First-principles data

H⁻ production by DEA to gas-phase C$_{2}$HCl$_{3}$ with CCl$_{2}$CCl as the neutral fragment, parent molecule: trichloroethylene | r2SCAN-D4//ωB97X-D3(BJ) (remark: not checked against measurements) | thermodynamic threshold energy at 0 K: 3.78 eV
gas-phase dissociative electron attachment e⁻ + Al(tBu)3 → Al(tBu)2⁻ + tBu | B2GP-PLYP-D3(BJ)//ωB97X-D3(BJ) (remark: not checked against measurements) | thermodynamic threshold energy at 0 K: 1.76 eV
gas-phase dissociative ionization e⁻ + c-Si6H12 → H11Si6⁺ (SMILES [SiH]1[SiH2][SiH2][SiH2][SiH2][SiH2]1) + H + 2 e⁻, parent molecule: cyclohexasilane | PBE0-D3(BJ)//ωB97X-D3(BJ) (remark: not checked against measurements) | thermodynamic threshold energy at 0 K: 9.93 eV
the gas-phase dissociative ionization e⁻ + WBr6 → WBr5⁺ + Br + 2 e⁻ | B2GP-PLYP-D3(BJ)//ωB97X-D3(BJ) (remark: not checked against measurements) | thermodynamic threshold energy at 0 K: 9.68 eV
the gas-phase ion-pair formation e⁻ + SeCl(SH) → Se(SH)⁺ + Cl⁻ + e⁻ | PBE0-D3(BJ)//ωB97X-D3(BJ) (remark: not checked against measurements; a ground state's spin is unsure) | thermodynamic threshold energy at 0 K: 7.96 eV
SO$_{2}$(OH)⁻ formation through loss of neutral CF$_{3}$ in DEA to gaseous CF$_{3}$SO$_{3}$H, parent molecule: trifluoromethanesulfonic acid | PBE0-D3(BJ)//ωB97X-D3(BJ) (remark: not checked against measurements) | thermodynamic threshold energy at 0 K: -0.34 eV
dissociative electron attachment to gas-phase LaH producing La⁻ and H | ωB97M-V//ωB97X-D3(BJ) (remark: not checked against measurements; spin-contaminated; an atom's spin-orbit lowering may be too small) | thermodynamic threshold energy at 0 K: 2.48 eV
the gas-phase dissociative ionization e⁻ + MeSH → CH3⁺ + SH + 2 e⁻, parent molecule: methanethiol | PBE0-D3(BJ)//ωB97X-D3(BJ) (remark: not checked against measurements) | thermodynamic threshold energy at 0 K: 13.10 eV
SeO$_{2}$(OH)⁻ formation through loss of neutral OH in DEA to gaseous SeO$_{2}$(OH)$_{2}$ | B2GP-PLYP-D3(BJ)//ωB97X-D3(BJ) (remark: not checked against measurements) | thermodynamic threshold energy at 0 K: -1.16 eV
TeCl⁻ + O dissociation channel of electron attachment to an isolated TeOCl molecule | B2GP-PLYP-D3(BJ)//ωB97X-D3(BJ) (remark: not checked against measurements) | thermodynamic threshold energy at 0 K: 1.28 eV
gas-phase dissociative electron attachment e⁻ + c-C4F6 → C4F5 (SMILES F[C]1C(F)=C(F)C1(F)F) + F⁻, parent molecule: hexafluorocyclobutene | r2SCAN-D4//ωB97X-D3(BJ) (remark: not checked against measurements) | thermodynamic threshold energy at 0 K: 1.48 eV
gas-phase dissociative electron attachment e⁻ + AlH2(OMe) → AlH(OMe)⁻ + H | ωB97M-V//ωB97X-D3(BJ) (remark: not checked against measurements) | thermodynamic threshold energy at 0 K: 2.44 eV